Simulation summary

| Compound | Case | Theory | Remark | Result |
|---|---|---|---|---|
| a-SiO$_2$ (4.1 OH/nm²) | reaction [CH3O3S]* + Mo(CO)6 → [CH3O3S]Mo(CO)5* + CO at a full inhibitor layer of methanesulfonic acid (bound by MeSO3H + OH* → CH3SO3* + H2O; 3.4 per nm²), in-plane cell area 1.45 nm² | r2SCAN+rVV10 | one patch of a glass that a learned potential made; the slab has a lower form | reacting Mo-O distance at the transition state 2.84 angstrom; reacting Mo-C distance at the transition state 2.93 angstrom |
| a-Al$_2$O$_3$ (7.2 OH/nm²) | reaction [C6H5O]* + MoO2Cl2 → Cl* + [C6H5O]MoO2Cl at a full inhibitor layer of phenol (bound by phenol + OH* → C6H5O* + H2O; 3.6 per nm²), less one molecule per cell,, in-plane cell area 1.11 nm² | r2SCAN+rVV10 | one patch of a glass that a learned potential made; the slab has a lower form | reacting Mo-O distance at the transition state 2.15 angstrom; reacting Cl-Al distance at the transition state 2.91 angstrom; reacting Mo-Cl distance at the transition state 2.41 angstrom; reacting O-Al distance at the transition state 1.87 angstrom |